Simulation summary

ωB97M-V/SMD//B3LYP-D4 gives the breaking of the Hf-O bond by aqueous F⁻ in hafnium silicate modeled as the cluster HfF3-OSi(OH)3 (extra explicit waters: 3, etchant: 1 M, path: new group binds to the metal first) (remark: this method missed its lab check; rough, as its top isn't a saddle; the metal has fewer neighbors than in many solids, so may react far more easily than its film; the metal may hold too few waters; ωB97M-V's barriers on metals are below measured ones; forms with a further bridge, which can be much lower, were left out) a Gibbs energy barrier at 25 °C (largest rise from the reactants or any minimum reached first) of 60.2 kJ/mol and a log10 of the Eyring rate per bond in s⁻¹ (25 °C, 1 mol/L of etchant) of 2.2.

r2SCAN-D4/SMD//B3LYP-D4 gives the aqueous oxidation of the Si-H bond of Si(SiH3)3-H (a cluster model of silicon) by H2O2 with NH3 (+3 explicit H2O, [preassociated etchant] = 1 M, stepwise oxidation) (remark: this method missed its lab check) a Gibbs energy barrier at 25 °C (largest rise from the reactants or any minimum reached first) of 76.9 kJ/mol and a log10 of the Eyring rate per bond in s⁻¹ (25 °C, 1 mol/L of preassociated etchant) of -0.7.

r2SCAN-D4/SMD//B3LYP-D4 predicts that the aqueous cleavage of the Si-N bond of Si(NH2)3-NHBH2 (a cluster model of SiBN) by water (3 further explicit waters, in pure water, associative path) (remark: this method missed its lab check; probably overstates the barrier, as another protonated group would leave first; ωB97M-V's Si-N barriers are far below those from measured etch rates) has a Gibbs energy barrier at 25 °C (largest rise from the reactants or any minimum reached first, even off the path) of 97.1 kJ/mol and a log10 of the Eyring rate per bond in s⁻¹ (25 °C, in pure water) of -4.2.

ωB97M-V/C-PCM//B3LYP-D4 predicts that Si–O scission in SiO2 by NH2OH(aq) (attacking atom: O, cluster model: Si(OH)2F-OSi(OH)3) (3 additional explicit waters, etchant concentration 1 mol/L, associative mechanism, alternative to the lowest-energy path located) (remark: this method missed its lab check) has a Gibbs energy barrier at 25 °C (largest rise from the reactants or any minimum reached first) of 74.9 kJ/mol.

PBE0-D3(BJ)/SMD//B3LYP-D4 gives the aqueous cleavage of the Si-O bond of Si(OH)3-OSiH3 (a cluster model of SiO2) by HF2⁻ (1 further explicit water, etchant at 1 mol/L, associative path) (remark: this method missed its lab check; with so few waters the separated reactants lie too high, so the etchant seems too reactive) a Gibbs energy barrier at 25 °C (largest rise from the reactants or any minimum reached first) of 44.3 kJ/mol and a log10 of the Eyring rate per bond in s⁻¹ (25 °C, 1 mol/L of etchant) of 5.0.

LC-ωPBE-D3(BJ)/SMD//B3LYP-D4 gives the aqueous cleavage of the Si-N bond of Si(NH2)3-NHCH3 (a cluster model of SiCN) by HF with H3O⁺ (3 further explicit waters, etchant at 1 mol/L, its parts already together, associative path) (remark: this method missed its lab check; probably overstates the barrier, as another protonated group would leave first; ωB97M-V's Si-N barriers are far below those from measured etch rates) a Gibbs energy barrier at 25 °C (largest rise from the reactants or any minimum reached first) of 44.1 kJ/mol and a log10 of the Eyring rate per bond in s⁻¹ (25 °C, 1 mol/L of preassociated etchant) of 5.1.

r2SCAN-D4/SMD//B3LYP-D4 predicts that HCl-induced Hf–N bond rupture in the oxidized hafnium nitride surface model Hf(OH)3-NHHf(OH)3 under aqueous conditions (extra explicit H2O: 3, etchant: 1 mol/L, preassociated, pathway: metal binds incoming ligand first) (remark: this method missed its lab check; the metal has fewer neighbors than in many solids, so may react far more easily than its film; the metal may hold too few waters; ωB97M-V's barriers on metals are below measured ones; forms with a further bridge, which can be much lower, were left out) has a Gibbs energy barrier at 25 °C (largest rise from the reactants or any minimum reached first) of 55.7 kJ/mol and a log10 of the Eyring rate per bond in s⁻¹ (25 °C, 1 mol/L of preassociated etchant) of 3.0.

ωB97M-V/C-PCM//B3LYP-D4 predicts that Y-O bond breaking by H2O2(aq), without O-O scission, in Y2O3 modeled as an Y(OH)2(H2O)-OY(OH)2(H2O) cluster (extra explicit waters: 3, etchant: 1 M, path: new group binds to the metal first) (remark: this method missed its lab check; the metal has fewer neighbors than in many solids, so may react far more easily than its film; the metal may hold too few waters; ωB97M-V's barriers on metals are below measured ones; forms with a further bridge, which can be much lower, were left out) has a Gibbs energy barrier at 25 °C (largest rise from the reactants or any minimum reached first) of 66.6 kJ/mol and a log10 of the Eyring rate per bond in s⁻¹ (25 °C, 1 mol/L of etchant) of 1.1.

PBE0-D3(BJ)/SMD//B3LYP-D4 gives the aqueous cleavage of the Si-O bond of Si(OH)2F-OSi(OH)3 (a cluster model of SiO2) by water (helped by HF) (3 further explicit waters, etchant at 1 mol/L, associative path) (remark: this method missed its lab check) a Gibbs energy barrier at 25 °C (largest rise from the reactants or any minimum reached first) of 78.1 kJ/mol and a log10 of the Eyring rate per bond in s⁻¹ (25 °C, 1 mol/L of etchant) of -0.9.

LC-ωPBE-D3(BJ)/SMD//B3LYP-D4 gives OH⁻ attack on cluster-modeled low-k organosilicate (Si(CH3)3-OSiH3) in water with Si-O bond rupture (1 M etchant, 3 more waters treated explicitly, associative channel) (remark: this method missed its lab check) a Gibbs energy barrier at 25 °C (largest rise from the reactants or any minimum reached first) of 80.1 kJ/mol and a log10 of the Eyring rate per bond in s⁻¹ (25 °C, 1 mol/L of etchant) of -1.2.

LC-ωPBE-D3(BJ)/SMD//B3LYP-D4 predicts that the aqueous cleavage of the Zn-O bond of Zn(OH)(H2O)2-OZn(OH)(H2O)2 (a cluster model of an oxide of In, Ga, Zn or Sn, such as IGZO or ITO) by NH2OH (by its O) (3 further explicit waters, etchant at 1 mol/L, a path on which the metal first binds the new group) (remark: this method missed its lab check; the metal has fewer neighbors than in many solids, so may react far more easily than its film; the metal may hold too few waters; ωB97M-V's barriers on metals are below measured ones; forms with a further bridge, which can be much lower, were left out) has a Gibbs energy barrier at 25 °C (largest rise from the reactants or any minimum reached first, even off the path) of 47.9 kJ/mol and a log10 of the Eyring rate per bond in s⁻¹ (25 °C, 1 mol/L of etchant) of 4.4.

PBE0-D3(BJ)/SMD//B3LYP-D4 predicts that hydrolysis of the Ge–Ge bond in the SiGe cluster model Ge(GeH3)(SiH3)(OH)-GeH3 in aqueous solution (+3 explicit H2O, pure H2O, direct, no adduct) (remark: this method missed its lab check; ωB97M-V's barriers for Ge and SiGe are far above those from measured etch rates) has a Gibbs energy barrier at 25 °C (largest rise from the reactants or any minimum reached first) of 143.1 kJ/mol and a log10 of the Eyring rate per bond in s⁻¹ (25 °C, in pure water) of -12.3.

ωB97M-V/C-PCM//B3LYP-D4 gives the aqueous cleavage of the In-N bond of [In(OH)3-NH2]⁻ (a cluster model of InN in an alkali) by F⁻ (extra explicit waters: 3, etchant: 1 M, path: new group binds to the metal first) (remark: this method missed its lab check; continuum solvation is poor at so high a charge; the metal has fewer neighbors than in many solids, so may react far more easily than its film; the metal may hold too few waters; ωB97M-V's barriers on metals are below measured ones) a Gibbs energy barrier at 25 °C (largest rise from the reactants or any minimum reached first) of 22.1 kJ/mol and a log10 of the Eyring rate per bond in s⁻¹ (25 °C, 1 mol/L of etchant) of 8.9.

ωB97M-V/C-PCM//B3LYP-D4 predicts that the aqueous cleavage of the Si-O bond of Si(OH)3-OSiH3 (a cluster model of SiO2) by NH2O⁻ (3 further explicit waters, etchant at 1 mol/L, associative path) (remark: this method missed its lab check) has a Gibbs energy barrier at 25 °C (largest rise from the reactants or any minimum reached first) of 58.9 kJ/mol and a log10 of the Eyring rate per bond in s⁻¹ (25 °C, 1 mol/L of etchant) of 2.5.

ωB97M-V/SMD//B3LYP-D4 gives the aqueous Si(OH)3-NHSi(CH3)3 + HF2⁻ reaction (Si–N cleavage, SiCN cluster model) (1 M etchant, 3 more waters treated explicitly, associative channel) (remark: this method missed its lab check; ωB97M-V's Si-N barriers are far below those from measured etch rates) a Gibbs energy barrier at 25 °C (largest rise from the reactants or any minimum reached first) of 44.6 kJ/mol, a log10 of the Eyring rate per bond in s⁻¹ (25 °C, 1 mol/L of etchant) of 5.0 and a log10 of the second-order Eyring rate constant per bond in L mol⁻¹ s⁻¹ (25 °C, dilute limit) of 5.0.

ωB97M-V/SMD//B3LYP-D4 gives the aqueous cleavage of the Si-O bond of Si(OH)2-O in the ring Si(OH)2O(SiH2O)4 (a cluster model of SiO2) by H3PO4 (1 M etchant, 3 more waters treated explicitly, associative channel) (remark: this method missed its lab check) a Gibbs energy barrier at 25 °C (largest rise from the reactants or any minimum reached first) of 64.5 kJ/mol, a log10 of the Eyring rate per bond in s⁻¹ (25 °C, 1 mol/L of etchant) of 1.5 and a log10 of the second-order Eyring rate constant per bond in L mol⁻¹ s⁻¹ (25 °C, dilute limit) of 1.5.

LC-ωPBE-D3(BJ)/SMD//B3LYP-D4 predicts that aqueous Si-Br hydrolysis on post-halogen-etch Si (SiH2(SiH3)-Br cluster) with H3O⁺ as the acid (1 M etchant, 3 more waters treated explicitly, associative channel) (remark: this method missed its lab check; rough, as its top isn't a saddle; probably too high, as the hydronium must stay beside the bond) has a Gibbs energy barrier at 25 °C (largest rise from the reactants or any minimum reached first) of 56.4 kJ/mol and a log10 of the Eyring rate per bond in s⁻¹ (25 °C, 1 mol/L of etchant) of 2.9.

ωB97M-V/SMD//B3LYP-D4 gives the aqueous cleavage of the Si-O bond of SiH2(SiH3)-OH (a cluster model of silicon) by HF with H3O⁺ (3 additional explicit water molecules, 1 M preassociated etchant, associative pathway) (remark: this method missed its lab check) a Gibbs energy barrier at 25 °C (largest rise from the reactants or any minimum reached first) of 45.8 kJ/mol and a log10 of the Eyring rate per bond in s⁻¹ (25 °C, 1 mol/L of preassociated etchant) of 4.8.

LC-ωPBE-D3(BJ)/SMD//B3LYP-D4 predicts that the aqueous cleavage of the B-O bond of B(OH)2-OSi(OH)3 (a cluster model of borosilicate glass) by water (helped by NH4⁺) (1 M etchant, 3 more waters treated explicitly, associative channel) (remark: this method missed its lab check) has a Gibbs energy barrier at 25 °C (largest rise from the reactants or any minimum reached first) of 61.0 kJ/mol and a log10 of the Eyring rate per bond in s⁻¹ (25 °C, 1 mol/L of etchant) of 2.1.

r2SCAN-D4/SMD//B3LYP-D4 predicts that Si–Si scission by aqueous HF/CH3COOH in Si(OH)3-SiH3 (Si cluster model) (3 additional explicit water molecules, 1 M preassociated etchant, associative pathway) (remark: this method missed its lab check) has a Gibbs energy barrier at 25 °C (largest rise from the reactants or any minimum reached first) of 67.2 kJ/mol and a log10 of the Eyring rate per bond in s⁻¹ (25 °C, 1 mol/L of preassociated etchant) of 1.0.

LC-ωPBE-D3(BJ)/SMD//B3LYP-D4 gives hydrolytic cleavage of the silicon–oxygen bond of the SiO2 model compound Si(OSiH3)2Cl-OSiH3 by H3O⁺ in aqueous acid (second alternative to the lowest reaction path found, via an associative mechanism, 3 extra explicit waters, c(etchant) = 1 mol/L) (remark: this method missed its lab check; probably too high, as the hydronium must stay beside the bond) a Gibbs energy barrier at 25 °C (largest rise from the reactants or any minimum reached first) of 124.6 kJ/mol.

DLPNO-CCSD(T)/CBS//B3LYP-D4 plus ωB97M-V/SMD solvation gives Si-O bond breaking by H2O2(aq), without O-O scission, in SiO2 modeled as a Si(OH)3-OSiH3 cluster (3 additional explicit waters, etchant concentration 1 mol/L, associative mechanism, alternative to the lowest-energy path located) (remark: this method missed its lab check) a Gibbs energy barrier at 25 °C (largest rise from the reactants or any minimum reached first) of 104.4 kJ/mol.

ωB97M-V/C-PCM//B3LYP-D4 predicts that Zn–O bond scission in Zn(OH)(H2O)2–OZn(OH)(H2O)2 by the HF2⁻ ion in water (cluster model of In-, Ga-, Zn- or Sn-based oxides like IGZO or ITO) (microsolvated by 3 additional H2O, etchant at 1 M, associative route (new group binds the metal first), not the lowest identified) (remark: this method missed its lab check; the metal has fewer neighbors than in many solids, so may react far more easily than its film; the metal may hold too few waters; ωB97M-V's barriers on metals are below measured ones; forms with a further bridge, which can be much lower, were left out) has a Gibbs energy barrier at 25 °C (largest rise from the reactants or any minimum reached first) of 57.6 kJ/mol.

LC-ωPBE-D3(BJ)/SMD//B3LYP-D4 predicts that the rupture of the Si–N linkage upon OH⁻ attack on Si(NH2)F2–N(SiH3)2 (a molecular model of silicon nitride) in aqueous media (1 M etchant, 3 more waters treated explicitly, associative channel) (remark: this method missed its lab check; ωB97M-V's Si-N barriers are far below those from measured etch rates) has a Gibbs energy barrier at 25 °C (largest rise from the reactants or any minimum reached first) of 63.6 kJ/mol and a log10 of the Eyring rate per bond in s⁻¹ (25 °C, 1 mol/L of etchant) of 1.7.

ωB97M-V/SMD//B3LYP-D4 predicts that the Ge-Si bond-breaking step in wet etching of SiGe (modeled by the Ge(SiH3)2(OH)-SiH3 cluster) by liquid water (3 additional explicit water molecules, pure water, direct pathway without an adduct, not the lowest path found) (remark: this method missed its lab check; ωB97M-V's barriers for Ge and SiGe are far above those from measured etch rates) has a Gibbs energy barrier at 25 °C (largest rise from the reactants or any minimum reached first) of 166.1 kJ/mol.

ωB97M-V/SMD//B3LYP-D4 predicts that the aqueous cleavage of the Si-O bond of Si(OH)2-O in the ring Si(OH)2O(SiH2O) (a cluster model of strained SiO2) by water (3 further explicit waters, in pure water, associative path) (remark: this method missed its lab check) has a Gibbs energy barrier at 25 °C (largest rise from the reactants or any minimum reached first) of 31.3 kJ/mol and a log10 of the Eyring rate per bond in s⁻¹ (25 °C, in pure water) of 7.3.

r2SCAN-D4/SMD//B3LYP-D4 gives the aqueous cleavage of the Si-O bond of SiH-O at a corner of the cage Si4O6, whose other corners bear H (a cluster model of hydrogen silsesquioxane) by HF with H3O⁺ (3 additional explicit water molecules, 1 M preassociated etchant, associative pathway) (remark: this method missed its lab check) a Gibbs energy barrier at 25 °C (largest rise from the reactants or any minimum reached first) of 41.4 kJ/mol and a log10 of the Eyring rate per bond in s⁻¹ (25 °C, 1 mol/L of preassociated etchant) of 5.5.

ωB97M-V/C-PCM//B3LYP-D4 predicts that the aqueous GeH2(SiH3)-OH + HF2⁻ reaction (Ge–O cleavage, SiGe cluster model) (3 additional explicit waters, etchant concentration 1 mol/L, associative mechanism, alternative to the lowest-energy path located) (remark: this method missed its lab check; rough, as a constrained structure stands in for a saddle) has a Gibbs energy barrier at 25 °C (largest rise from the reactants or any minimum reached first) of 60.5 kJ/mol.

r2SCAN-D4/SMD//B3LYP-D4 predicts that the H3O⁺-assisted cleavage of the Si-N bond in SiH3-NHSiH3 (a model cluster for hydrogen-rich silicon nitride or polysilazane) by aqueous HF (associative route in 1 M pre-associated etchant with 3 extra explicit solvent waters, an alternative to the lowest-lying route located) (remark: this method missed its lab check; rough, as a constrained structure stands in for a saddle; ωB97M-V's Si-N barriers are far below those from measured etch rates) has a Gibbs energy barrier at 25 °C (largest rise from the reactants or any minimum reached first) of 38.5 kJ/mol.

ωB97M-V/C-PCM//B3LYP-D4 predicts that the splitting of the Si–Si linkage in Si(SiH3)F2-SiH3 (a molecular model of silicon) by the combined action of HF and H3O⁺ in water (3 additional explicit water molecules, 1 M preassociated etchant, associative pathway) (remark: this method missed its lab check) has a Gibbs energy barrier at 25 °C (largest rise from the reactants or any minimum reached first) of 141.4 kJ/mol and a log10 of the Eyring rate per bond in s⁻¹ (25 °C, 1 mol/L of preassociated etchant) of -12.0.

r2SCAN-D4/SMD//B3LYP-D4 predicts that the cleavage of the Si–C bond in Si(OH)3-CH2SiH3 (model cluster for SiC or SiCO) by aqueous HF2⁻ (3 further explicit waters, etchant at 1 mol/L, an alternative to the lowest path found, dissociative path) (remark: this method missed its lab check) has a Gibbs energy barrier at 25 °C (largest rise from the reactants or any minimum reached first) of 151.4 kJ/mol.

r2SCAN-D4/SMD//B3LYP-D4 gives the aqueous oxidation of the Ge-H bond of GeH2(SiH3)-H (a cluster model of SiGe) by H2O2 (3 further explicit waters, etchant at 1 mol/L, one-step oxidation) (remark: this method missed its lab check; B3LYP-D4 and ωB97M-V disagree, so the saddle may be misplaced; ωB97M-V's barriers for Ge and SiGe are far above those from measured etch rates) a Gibbs energy barrier at 25 °C (largest rise from the reactants or any minimum reached first) of 92.1 kJ/mol and a log10 of the Eyring rate per bond in s⁻¹ (25 °C, 1 mol/L of etchant) of -3.3.